Computed values

Calculations on TaMn4Ni15 in P4/mmm with r²SCAN yield a states at Fermi level with spin-orbit coupling of 0.46 per eV per atom and a cohesive energy with spin-orbit coupling of 4.67 eV/atom.
Calculations on FeTe6O13 in P-1 with r2SCAN+U yield a net magnetic moment of 0.00 μB/atom.